Formula, Case, Theory, Remark, ²⁷Al nuclear quadrupole coupling constant (NQCC) [MHz], Spin-up minus spin-down electron count in the atom's Voronoi cell [electrons]
wurtzite AlN, "Ge_{Al}–Y_{Al} complex, charge 0, spin 1/2, about C1 symmetry, nucleus: Al with 4 N at 1.83 to 1.91 Å, 3.19 Å from the atom with the most spin", r2SCAN on HSE06 geometries, this charge is never the stable one, 3.27, 0.008
sapphire (Al2O3), "C_{O}–C_{O} complex, charge 0, spin 1, about C1 symmetry, nucleus: Al with 5 O at 1.87 to 2.02 Å and 1 C at 1.97 Å, 2.78 Å from the atom with the most spin", PBEsol on HSE06 geometries, -, -7.43, 0.069